First-principles data

According to evGW0@PBEsol, BiSbOS2 (space group #36) has an onset of strong absorption (10 per μm) of 2.506 eV, a reflectance at 589 nm of 32.68 %, a refractive index at 589 nm of 3.664, an extinction coefficient at 589 nm of 0.137, a refractive index at 193 nm of 1.464 and an extinction coefficient at 193 nm of 2.233.
At the PBEsol level, a (110) film of LaMg8 (t_film ≈ 14 Å, surface ∥ parent {100}_cubic, outermost Mg → In) shows a work function of 4.07 eV.
According to HSE06, Mn incorporated on the Ag sublattice (Mn_Ag) (site 2 of 4) in HgAg4Ge2S7 (space group #9) (1 in every 8 substituted) has a calculated widest gap near the Fermi level of 0.854 eV, a calculated gap between filled and empty levels of 0.371 eV, a net spin moment of the cell of 4 μB and a largest spin moment on one atom of 4.398 μB.
According to PBEsol, the (10-10) surface plane of hexagonal cesium trichlorovanadate(II) (thickness t = 12.4 Å) (remark: not the ground state; doubtful: differences from other cells or methods may come from unequal k-meshes, smearings or other settings) has a magnetic moment of 0.45 μB per atom.